Simulation summary

[r²SCAN ΔSCF on r²SCAN+rVV10 geometries] α-cristobalite SiO2(101) surface with 4.9 single silanol groups per nm², C atom (bonded to 3 H and C; one of 3 alike) of intact adsorbed Sc(MeCp)3, adsorbate coverage of 0.61 per nm² (remark: not checked against measurements; partly dissociated, with a bond stretched by over 18%): core-level C 1s binding-energy shift (relative to C bonded to 3 H and C in gaseous Sc(MeCp)3) = -0.41 eV, initial-state part of the C 1s shift (relative to C bonded to 3 H and C in gaseous Sc(MeCp)3) = 0.08 eV, final-state (screening) part of the C 1s shift (relative to C bonded to 3 H and C in gaseous Sc(MeCp)3) = -0.49 eV
[HSE06 ΔSCF on r²SCAN+rVV10 geometries] monoclinic HfO2(-111) hydroxylated to 2.3 bridged and 2.3 terminal OH groups/nm², C atom (bonded to 3 H and Si; C-Si 1.85 Å) of intact adsorbed SiMe2Cl2, adsorbate coverage of 0.76 per nm² (remark: not checked against measurements; partly dissociated, with a bond stretched by over 18%; at best metastable, as a reacted form is lower): core-level C 1s binding-energy shift (relative to C bonded to 3 H and Si in gaseous SiMe2Cl2) = -1.21 eV